Computed values

Q: What does r2SCAN+U give for NaDyTi2O6 (space group Imm2, #44) (remark: 4f moments left out)?
A: The net magnetic moment μ is 0.0 Bohr magnetons per atom.